formula  space group  system  method  remark  result
sinoite (disilicon dinitride oxide)  -  hydrogen–vacancy defect pair (H$_{\mathrm{i}}$–V$_{\mathrm{Si}}$), charge -2, spin 1/2, about C1 symmetry, nucleus: N with 2 Si at 1.62 to 1.63 Å, 3.09 Å from the atom with the most spin  HSE  -  a$_{iso}$(¹⁴N) 11.6 MHz; ¹⁴N anisotropic hyperfine constant b (A∥ = a + 2b) 2.09 MHz; ¹⁴N nuclear quadrupole coupling constant -1.15 MHz; η 0.84; Voronoi spin population of the atom 0.042 electrons; integrated s spin density inside the atomic PAW sphere 0.004 electrons
β-silicon nitride  -  germanium substituting for nitrogen (Ge$_{\mathrm{N}}$), charge -2, spin 1/2, on the N site with 3 Si at a mean 1.74 Å, about Cs symmetry, nucleus: N with 3 Si at 1.74 to 1.75 Å, 2.67 Å from the atom with the most spin  r2SCAN on HSE06 geometries  this charge is never the stable one; in a test radical the isotropic part was over 25% off the all-electron value  a$_{iso}$(¹⁴N) 3.57 MHz; ¹⁴N anisotropic hyperfine constant b (A∥ = a + 2b) 1.03 MHz
wurtzite aluminum nitride  -  carbon interstitial defect (C$_{\mathrm{i}}$), charge +1, spin 1/2, about Cs symmetry, nucleus: N with 4 Al at 1.85 to 1.91 Å, 3.68 Å from the atom with the most spin, mean of 2 alike  HSE  -  a$_{iso}$(¹⁴N) 4.30 MHz; ¹⁴N anisotropic hyperfine constant b (A∥ = a + 2b) 0.81 MHz; ¹⁴N nuclear quadrupole coupling constant -0.41 MHz; η 0.84; Voronoi spin population of the atom 0.014 electrons; integrated s spin density inside the atomic PAW sphere 0.002 electrons
low quartz (silica)  -  fluorine–nitrogen defect pair (F$_{\mathrm{i}}$–N$_{\mathrm{O}}$), charge -1, spin 1/2, about C1 symmetry, nucleus: N with 2 Si at 1.69 to 1.73 Å, part of the defect and with the most spin  DD-PBE0 on HSE06 geometries  -  a$_{iso}$(¹⁴N) 32.4 MHz; ¹⁴N anisotropic hyperfine constant b (A∥ = a + 2b) 40.9 MHz; ¹⁴N nuclear quadrupole coupling constant 5.22 MHz; Voronoi spin population of the atom 0.872 electrons
wurtzite gallium nitride  P6$_3$mc, hexagonal  nickel substituting for gallium (Ni$_{\mathrm{Ga}}$), charge 0, spin 3/2, about C3v symmetry, nucleus: N with 4 Ga at 1.95 to 1.96 Å, 4.9 Å from the atom with the most spin, mean of 6 alike  r2SCAN on HSE06 geometries  in a test radical the isotropic part was over 25% off the all-electron value  a$_{iso}$(¹⁴N) 0.86 MHz; ¹⁴N anisotropic hyperfine constant b (A∥ = a + 2b) 0.28 MHz
IGZO (InGaZnO$_4$)  P2/m, monoclinic  zinc–nitrogen defect pair (Zn$_{\mathrm{Ga}}$–N$_{\mathrm{O}}$), Ga and Zn ordered in rows, charge +1, spin 1/2, on the O site with 2 Ga and 2 Zn at a mean 1.99 Å, about Cs symmetry, nucleus: N with 1 O at 1.35 Å, 1 Ga at 1.88 Å and 2 Zn at 2.18 to 2.20 Å, part of the defect and with the most spin  PBEsol on HSE06 geometries  this charge is never the stable one  a$_{iso}$(¹⁴N) 14.3 MHz; ¹⁴N anisotropic hyperfine constant b (A∥ = a + 2b) 24.8 MHz; ¹⁴N nuclear quadrupole coupling constant -4.44 MHz; Voronoi spin population of the atom 0.475 electrons
rutile germanium dioxide  -  hydrogen–nitrogen defect pair (H$_{\mathrm{i}}$–N$_{\mathrm{O}}$), charge +1, spin 1/2, about Cs symmetry, nucleus: N with 3 Ge at 1.90 to 1.95 Å, part of the defect and with the most spin  r2SCAN on HSE06 geometries  in a test radical the isotropic part was over 25% off the all-electron value  a$_{iso}$(¹⁴N) 61.5 MHz; ¹⁴N anisotropic hyperfine constant b (A∥ = a + 2b) 42.0 MHz